Within HSE06, monoclinic Pt2ZnSi2 (C2/m) is found to have a D(E) averaged from about 0.2 eV below to about 0.2 eV above EF of 0.228 states/eV per atom, a Hill shear modulus of 68.44 GPa, an E_Hill of 179.9 GPa, an isotropic Poisson ratio (VRH) of 0.314, a longitudinal wave speed cL in a polycrystal of 4.877 km/s and an isotropic aggregate VS of 2.539 km/s.
hexagonal YbPt3B2 (P6/mmm) was studied in PBEsol (remark: doubtful: two programs disagree under PBEsol), where its D(E) averaged from about 0.2 eV below to about 0.2 eV above EF equals 2.082 states/eV per atom.
Within MS-B86bl, tetragonal UFeAs2 (P4/nmm) (+1% uniaxial strain along [100]) is found to have a D(E) averaged from about 0.2 eV below to about 0.2 eV above EF of 1.251 states/eV per atom, a spin polarization near EF of 36.28 % and a maximum local spin moment of 0.725 Bohr magnetons.
Within r2SCAN, monoclinic Zr2Au4Cd3 (C2/m) is found to have a D(E) averaged from about 0.2 eV below to about 0.2 eV above EF of 0.417 states/eV per atom.
ScTiPd6 (P4/mmm) (+2% biaxial strain in the (001) plane, other dimensions held) was studied in vdW-DF2 (remark: doubtful), where its D(E) averaged from about 0.2 eV below to about 0.2 eV above EF equals 0.398 states/eV per atom.
tetragonal HfTa7 (P4/mmm) was studied in r2SCAN, where its D(E) averaged from about 0.2 eV below to about 0.2 eV above EF equals 1.364 states/eV per atom.
orthorhombic Li4AuCu3 (Pmm2) was studied in PBEsol, where its D(E) averaged from about 0.2 eV below to about 0.2 eV above EF equals 0.288 states/eV per atom.
NbAg2 (Immm) (on the lattice of NbPd2) was studied in LDA, where its D(E) averaged from about 0.2 eV below to about 0.2 eV above EF equals 0.574 states/eV per atom and its ⟨vF⟩ equals 4.046 10⁵ m/s.
hexagonal Mg3La3RuPd2 (P-62m) was studied in N12, where its D(E) averaged from about 0.2 eV below to about 0.2 eV above EF equals 0.776 states/eV per atom.
cubic NiF3 (Pm-3m) (on the lattice of TiF3) was studied in PBEsol, where its D(E) averaged from about 0.2 eV below to about 0.2 eV above EF equals 1.536 states/eV per atom, its ⟨vF⟩ equals 1.666 10⁵ m/s, its spin polarization near EF equals -77.16 %, its maximum local spin moment equals 1.146 Bohr magnetons, its isotropic Poisson ratio (VRH) equals 0.010 and its longitudinal wave speed cL in a polycrystal equals 4.942 km/s.
cubic MgPtNiIn (F-43m) was studied in PBEsol+SOC, where its D(E) averaged from about 0.2 eV below to about 0.2 eV above EF equals 0.517 states/eV per atom and its ⟨vF⟩ equals 6.476 10⁵ m/s.
Within PBEsol, a two-dimensional (2D) nanosheet of GeScGaTe4 is found to have a D(E) averaged from about 0.2 eV below to about 0.2 eV above EF of 0.402 states/eV per atom.
Within r2SCAN, tetragonal Ti5Ta4Pt (P4/mmm) is found to have a D(E) averaged from about 0.2 eV below to about 0.2 eV above EF of 1.527 states/eV per atom.
Within PBEsol, Sc2Ir2Al (Immm) is found to have a D(E) averaged from about 0.2 eV below to about 0.2 eV above EF of 0.516 states/eV per atom, a Hill shear modulus of 49.04 GPa, an E_Hill of 133.0 GPa, an isotropic Poisson ratio (VRH) of 0.356, a longitudinal wave speed cL in a polycrystal of 4.790 km/s and an isotropic aggregate VS of 2.263 km/s.
Li3Dy (Fm-3m) was studied in PBEsol (remark: doubtful: the run may have ended in a false, metastable or unconverged electronic or spin state), where its D(E) averaged from about 0.2 eV below to about 0.2 eV above EF equals 5.548 states/eV per atom, its ⟨vF⟩ equals 0.701 10⁵ m/s and its spin polarization near EF equals -80.19 %.
tetragonal SrAu3Ge (P4/nmm) was studied in PBEsol, where its D(E) averaged from about 0.2 eV below to about 0.2 eV above EF equals 0.434 states/eV per atom.
Within PBEsol, rhombohedral PbMoF6 (R-3) is found to have a D(E) averaged from about 0.2 eV below to about 0.2 eV above EF of 0.955 states/eV per atom, a spin polarization near EF of 100 % and a maximum local spin moment of 1.059 Bohr magnetons.
Within WC, La2Cu2Au3 (C2/m) (at 3 GPa) is found to have a D(E) averaged from about 0.2 eV below to about 0.2 eV above EF of 0.593 states/eV per atom.
Within r2SCAN, Pt4Al5Ge (Cmmm) (on the lattice of Ru4Al5Ge) is found to have a D(E) averaged from about 0.2 eV below to about 0.2 eV above EF of 0.243 states/eV per atom.
cubic MgAu2Al (Fm-3m) was studied in PBEsol, where its D(E) averaged from about 0.2 eV below to about 0.2 eV above EF equals 0.258 states/eV per atom and its ⟨vF⟩ equals 13.37 10⁵ m/s.
Fe5Si (P4/mmm) was studied in r2SCAN, where its D(E) averaged from about 0.2 eV below to about 0.2 eV above EF equals 0.482 states/eV per atom, its spin polarization near EF equals -28.99 %, its Hill shear modulus equals 74.92 GPa, its E_Hill equals 196.6 GPa, its elastic constant C11 equals 216.2 GPa and its elastic constant C12 equals 161.2 GPa.
orthorhombic BaCa2Al (Cmcm) (on the lattice of BaCa2Sn) was studied in PBEsol, where its D(E) averaged from about 0.2 eV below to about 0.2 eV above EF equals 1.154 states/eV per atom, its Hill shear modulus equals 9.04 GPa, its E_Hill equals 23.53 GPa, its isotropic Poisson ratio (VRH) equals 0.301, its longitudinal wave speed cL in a polycrystal equals 3.459 km/s and its isotropic aggregate VS equals 1.844 km/s.
Within MS0, orthorhombic Zr2Rh4NiPd (Cmmm) is found to have a D(E) averaged from about 0.2 eV below to about 0.2 eV above EF of 0.788 states/eV per atom.
cubic ordered In0.75Ga0.25N (Pm-3m) was studied in r2SCAN, where its D(E) averaged from about 0.2 eV below to about 0.2 eV above EF equals 0.203 states/eV per atom, its Hill shear modulus equals 112.7 GPa, its E_Hill equals 282.7 GPa, its elastic constant C11 equals 297.9 GPa, its elastic constant C12 equals 138.9 GPa and its elastic constant C44 equals 142.4 GPa.
tetragonal MoSe2 (P42/mnm) was studied in SCAN, where its D(E) averaged from about 0.2 eV below to about 0.2 eV above EF equals 0.640 states/eV per atom.
Within vdW-DF-cx, trigonal IrAg2CuAl4 (P3m1) (+1.5% biaxial strain in the (0001) plane) is found to have a D(E) averaged from about 0.2 eV below to about 0.2 eV above EF of 0.239 states/eV per atom.
rhombohedral V2Mn3CoSn2 (R3m) was studied in r2SCAN (remark: doubtful: the average over energy may be far from the value at the Fermi level itself, and can even change the other way), where its D(E) averaged from about 0.2 eV below to about 0.2 eV above EF equals 0.205 states/eV per atom.
Within LDA, trigonal Cs2TaI6 (P-3m1) is found to have a D(E) averaged from about 0.2 eV below to about 0.2 eV above EF of 0.757 states/eV per atom.
cubic GaPbBi2 (Fm-3m) was studied in PBEsol (remark: doubtful), where its D(E) averaged from about 0.2 eV below to about 0.2 eV above EF equals 0.659 states/eV per atom and its ⟨vF⟩ equals 9.365 10⁵ m/s.
MnCr2Co5 (Cmmm) was studied in WC, where its D(E) averaged from about 0.2 eV below to about 0.2 eV above EF equals 1.129 states/eV per atom.
Sr2RhPtSi2 (P-4m2) was studied in HSE06, where its D(E) averaged from about 0.2 eV below to about 0.2 eV above EF equals 0.270 states/eV per atom.
LaGa2 (P6/mmm) (+1% uniaxial strain along [1-100]) was studied in SG4, where its D(E) averaged from about 0.2 eV below to about 0.2 eV above EF equals 0.549 states/eV per atom, its ⟨vF⟩ equals 4.607 10⁵ m/s, its strain energy per atom equals 0.959 meV atom⁻¹ and its uniaxial tensile stress (negative in compression) equals 1.498 GPa.